DFT results

Within r2SCAN, TaMnFeAl (F-43m) is found to have an absorption of a small sphere in water (400 to 700 nm) of 12 μm²/μm³ and an absorption of a small sphere in water (700 to 1350 nm) of 5.4 μm²/μm³.